| Crystal | Case | Method | Remark | Passivation reaction energy (negative if exothermic) exchanging atoms with F2 molecules (Fermi level at mid-gap of Si) [eV] | Passivation reaction energy (negative if exothermic) from HF, releasing 1/2 H2 (Fermi level at mid-gap of Si) [eV] |
|---|---|---|---|---|---|
| an O vacancy with added F near the interface of HfSiO4 on Si(001) | 0.4 Å into the amorphous HfSiO4 from interface 1, the upper (001) face of Si against HfSiO4 | DFT (r2SCAN) | one site in one model; not checked against measurements | -4.56 | -1.75 |